crystal & symmetry & case & method & result & experimental value \\
\hline
CaLuCuZn$_3$As$_4$ & P3m1, #156 & - & r²SCAN & E$_{form}$ -0.76 eV per atom & - \\
Ca$_2$ThN$_2$ & R$\bar{3}$m, #166 & - & r²SCAN+rVV10 & photon-energy span of the optically clear window above the lowest-lying plasmon mode 0.48 eV; width of the photon-energy interval showing hyperbolic behaviour 0.00 eV; CIE 1976 a,b chroma 18; CIELAB lightness 39; a* (+ red, − green) 5; colour coordinate b* -17 & - \\
Mg$_4$Zr$_{13}$O$_{30}$ & P$\bar{1}$, #2 & temperature: 300 & Boltzmann equation in PET-MAD, on a structure that the potential relaxed and DFT didn't & mean LTC at 300 K (phonon Boltzmann equation, machine-learned force field) 1.71 W/m·K; lattice thermal conductivity along the most conductive direction at 300 K from the Boltzmann transport equation with a machine-learned potential 1.95 W/m·K; lattice thermal conductivity along the least conductive direction at 300 K (BTE, machine-learned potential) 1.54 W/m·K; ratio of maximum to minimum directional lattice thermal conductivity at 300 K from the Boltzmann transport equation with a machine learning interatomic potential 1.27; κ$_L$,avg (300 K, isotopically pure, BTE, MLIP) 1.71 W/m·K; average phonon linewidth-to-frequency ratio at 300 K from the Boltzmann transport equation with a machine-learned interatomic potential 5.57 % & - \\
Cs3BiTe3 & P213 & temperature: 300 & Boltzmann equation in PET-MAD, on a structure that the potential relaxed and DFT didn't & MLIP-BTE fraction of phonon thermal conductivity arising from intermode tunneling at 300 K 48.06 %; relative contribution of four-phonon processes to the scattering of heat-carrying modes at 300 K, from the Boltzmann transport equation with a machine-learned potential 11.0 %; phonon MFP at 50% of cumulative κ$_L$ at 300 K from the Boltzmann transport equation with an MLIP 7.9 nm; a-axis lattice thermal conductivity at 300 K (BTE, machine-learned potential) 0.15 W/m·K; lattice contribution to the thermal conductivity along b at 300 K (Boltzmann transport, ML interatomic potential) 0.15 W/m·K; phonon thermal conductivity along the c axis at 300 K from the BTE with an ML potential 0.15 W/m·K & - \\
CuZn$_{10}$Mn$_{13}$Te$_{24}$ & C222, #21 & - & a learned potential, at 300 K with vibrations, on a structure that the potential relaxed and DFT didn't & MLIP atomic volume at 300 K with phonon contributions 30.18 Å^3/atom & - \\
BaSrZnGe & F$\bar{4}$3m, #216 & - & r²SCAN & magnetic moment 0.00 Bohr magnetons per atom & - \\
YVB2O6 & R-3 & temperature: 300, grain: 50 & Boltzmann equation in PET-OMat, on a structure that the potential relaxed and DFT didn't & MLIP-BTE fraction of phonon thermal conductivity arising from intermode tunneling at 300 K 4.84 %; relative contribution of four-phonon processes to the scattering of heat-carrying modes at 300 K, from the Boltzmann transport equation with a machine-learned potential 4.7 %; phonon MFP at 50% of cumulative κ$_L$ at 300 K from the Boltzmann transport equation with an MLIP 30.7 nm; a-axis lattice thermal conductivity at 300 K (BTE, machine-learned potential) 8.15 W/m·K; lattice contribution to the thermal conductivity along b at 300 K (Boltzmann transport, ML interatomic potential) 8.15 W/m·K; phonon thermal conductivity along the c axis at 300 K from the BTE with an ML potential 8.11 W/m·K & - \\
PrYTe2 & R-3m & - & r²SCAN+rVV10 & E$_{form}$ -1.63 eV per atom & - \\
Pb$_2$SnC$_6$N$_3$H$_{24}$I$_7$Br$_2$ & P1, #1 & - & HSE06 with spin-orbit coupling & offset of the smallest direct gap above the band gap from the HSE06 hybrid functional with spin-orbit interaction 0.01 eV & - \\
KTlTe & Pnma & (010) surface & r²SCAN+rVV10 & surface energy per unit area 0.29 J/m² & - \\
Na$_2$ZnSn$_4$Ge & I$\bar{4}$2d, #122 & - & r²SCAN & V/N 26.7 Å^3/atom & - \\
TlMnIBr$_2$ & Pnma, #62 & - & HSEsol & largest atomic magnetic moment 4.53 μB; μ_0M_s 0.00 T; energy of the lowest non-ferromagnetic order relative to the ferromagnetic state -2 meV per magnetic atom & - \\
Ni$_4$VO$_4$(PO$_4$)F$_2$ & Cc, #9 & - & r²SCAN+U & V/N 11.1 Å^3/atom & - \\
alpha-MoO$_3$ & Pnma, #62 & - & r²SCAN+D4 & E$_{form}$ -2.07 eV per atom & formation enthalpy -180.3 kcal/mol (orthorhombic MoO3 type, 298 K) \\
Ti3B3N & Cmcm & - & r²SCAN & shear modulus 193 GPa; elastic modulus 461 GPa & - \\
Ag$_2$HgSnSe$_4$ & I$\bar{4}$2m, #121 & - & r²SCAN+rVV10 & magnetic moment 0.00 Bohr magnetons per atom & - \\